Computed values

We ran BEEF-vdW on the Ca_Zn× defect in tetragonal Ca1 Ga3 Zn1 in No. 119 (25-atom supercell) and found that its DOS within ~0.4 eV of E_F is 0.258 states/eV per atom.

When a neutral O vacancy (site 2 of 3) in Sr2CaNbO6 in P21/c (40-atom cell) is calculated with r2SCAN meta-GGA, the DOS within ~0.4 eV of E_F is 0.762 states/eV per atom.

When a (010)-oriented surface of monoclinic Al1 As1 Ga1 Sb1 in No. 8 (5.3 Å thin film) is calculated with DFT-LDA, the work function Φ is 4.60 eV.

When orthorhombic Co6 Fe5 Si1 in No. 71 is calculated with HSE06 hybrid DFT, the magnetic moment is 2.16 μ_B/atom.